Task: estimate the r2SCAN with half a core hole result for an O atom (neighbours Ga at 1.86 Å (which has 5 O), Ga at 1.87 Å (3 O), Zn at 1.95 Å (5 O); 3.23 Å from the defect) at an O vacancy (charge 0; the missing O was bonded to 1 In, 2 Ga and 1 Zn; nearest metals Ga at 1.5 Å, Zn at 1.7 Å, Ga at 2.4 Å, In at 2.5 Å and In at 3.5 Å) in a-InGaZnO4 cooled at a rate of 270 × 10¹² K/s (1 eV broadening, energy scale calibrated to ZnO's measured peak) (remark: not checked against measurements; a learned potential made the glass).
Answer: peak cross-section of the O K-edge absorption (1st of 2 peaks) 1.31 Mb and peak cross-section of the O K-edge absorption (2nd of 2 peaks) 0.71 Mb